Computed values

## CoSi2 in Fm-3m, interstitial Ti next to a vacancy of Co, in a hole beside the vacant site
DFT-r2SCAN results
remark: not checked against measurements; probably only metastable against splitting into two defects
formation energy relative to that of off-center Ti on Co's site: -1.06 eV
relative formation energy of Ti (most stable site = 0) under extreme Co-rich conditions, at which a native defect forms at no energy cost: 1.64 eV
relative formation energy of Ti (most stable site = 0) under extreme Si-rich conditions, at which a native defect forms at no energy cost: 0.70 eV
formation energy relative to the most stable Ti site, at the midpoint of the chemical potential range: 1.17 eV